| compound | system | method | remark | result |
|---|---|---|---|---|
| amorphous Si3N4 with 4.3×10¹⁴ cm⁻² NH2 and 4.3×10¹⁴ cm⁻² NH | reaction N-H* + Ru(PhEt)(Et-chd) → N-Ru(PhEt)(Et-chd·H)* (Ru(PhEt)(Et-chd) = (1-ethyl-1,4-cyclohexadiene)(ethylbenzene)ruthenium), slab cell with a surface area of 1.16 nm² | ωB97M-V//r2SCAN+rVV10 | r2SCAN+rVV10 missed its lab check on barriers; a lower path may exist; its edge-sharing tetrahedra may be unusually reactive; one patch of a glass that a learned potential made; the slab has a lower form | apparent activation energy relative to the separated reactants 1.14 eV |
| amorphous SiO2 film surface with an areal OH density of 4.1/nm² | reaction O-H* + HfCl4 → O-HfCl3* + HCl at a full inhibitor layer of acetic acid (bound by AcOH + OH* → C2H3O2* + H2O; 3.4 per nm²), less one molecule per cell,, slab cell with a surface area of 1.45 nm² | optB88-vdW//r2SCAN+rVV10 | not checked against measurements; one patch of a glass that a learned potential made; the slab has a lower form | apparent activation energy relative to the separated reactants -0.50 eV; activation barrier relative to the adsorbed state 0.75 eV; ETS(inhibited) − ETS(uninhibited), each at its best site 0.19 eV; ΔEr for forming the adsorbed products from the non-interacting reactants -0.81 eV; reaction energy to the fully separated products, referenced to the separated reactants -0.49 eV |